{"compound": "H interstitial in amorphous In-Ga-Zn-O (In:Ga:Zn = 1:3:6)", "system": "Fermi level at the conduction band minimum, against ½H2", "method": "HSE06 hybrid DFT", "remark": "a learned potential made the glass; not checked against measurements; some of its traps are shallow in r2SCAN, and may ionise in a larger cell", "standard deviation over sites of the formation energy (charge -1) [eV]": 0.43}
{"compound": "F_O in low-density a-InGaZnO4 (4.75 g/cm³)", "system": "Fermi level at the conduction band minimum, against ½F2 and ½O2", "method": "HSE06 hybrid DFT", "remark": "a learned potential made the glass; not checked against measurements; some of its traps are shallow in r2SCAN, and may ionise in a larger cell", "standard deviation over sites of the formation energy (charge -1) [eV]": 0.53}
{"compound": "O vacancy in amorphous Ga–Zn–O with a cation ratio Ga:Zn of 1:1", "system": "Fermi level at the conduction band minimum, against ½O2", "method": "r2SCAN meta-GGA", "remark": "a learned potential made the glass; not checked against measurements", "standard deviation over sites of the formation energy (charge +2) [eV]": 0.86, "standard deviation over sites of the formation energy (charge 0) [eV]": 0.35}
{"compound": "doubly H-occupied O vacancy in amorphous indium zinc oxide (In/Zn = 1/1)", "system": "Fermi level at the conduction band minimum, against ½O2 and ½H2", "method": "DD-PBE0", "remark": "a learned potential made the glass; not checked against measurements", "standard deviation over sites of the formation energy (charge +2) [eV]": 0.22, "standard deviation over sites of the formation energy (charge 0) [eV]": 0.48}
{"compound": "O-site N dopant in amorphous InGaZnO (In/Ga/Zn = 5/1/3)", "system": "Fermi level at the conduction band minimum, against ½N2 and ½O2", "method": "r2SCAN meta-GGA", "remark": "a learned potential made the glass; not checked against measurements, and a related check on crystals missed; a single hole may be bound too weakly", "standard deviation over sites of the formation energy (charge 0) [eV]": 0.23}
{"compound": "interstitial O in amorphous Ga2O3", "system": "Fermi level at the conduction band minimum, against ½O2", "method": "HISS", "remark": "a learned potential made the glass; not checked against measurements, and a related check on crystals missed", "standard deviation over sites of the formation energy (charge 0) [eV]": 0.28, "standard deviation over sites of the formation energy (charge -2) [eV]": 0.47}
{"compound": "an O vacancy holding one H in amorphous In-Ga-Zn oxide (In:Ga:Zn = 10:1:1)", "system": "Fermi level at the conduction band minimum, against ½O2 and ½H2", "method": "HSE06 (relaxed in HSE06)", "remark": "a learned potential made the glass; not checked against measurements; some of its traps are shallow in r2SCAN, and may ionise in a larger cell", "standard deviation over sites of the formation energy (charge -1) [eV]": 0.76}
{"compound": "interstitial F in amorphous In-Ga oxide (In:Ga = 1:1)", "system": "Fermi level at the conduction band minimum, against ½F2", "method": "r2SCAN meta-GGA", "remark": "a learned potential made the glass; not checked against measurements", "standard deviation over sites of the formation energy (charge -1) [eV]": 0.15}